Relaxed structures from a DFT study of the gas-phase protolysis InFI2 + HI → InI3 + HF

They can include metastable forms and fragments. Learned potentials proposed many of the starting structures.

The products' complex (1 F, 1 H, 3 I and 1 In atoms, singlet), relaxed in ωB97X-D3(BJ):
6
pbc="F F F"
In -0.03 -0.769 0.174
F -0.431 1.668 0.013
I -2.286 -1.65 -0.764
I 0.584 -0.946 2.691
I 1.888 -0.156 -1.528
H 0.274 1.852 -0.587

The reactants' complex (1 F, 1 H, 3 I and 1 In atoms, singlet), relaxed in ωB97X-D3(BJ):
6
pbc="F F F"
In -0.207 0.122 -0.791
F -0.14 1.756 0.299
I -2.581 -0.834 -1.253
I 1.859 -0.306 -2.31
I 0.571 -1.136 1.781
H 0.498 0.398 2.273
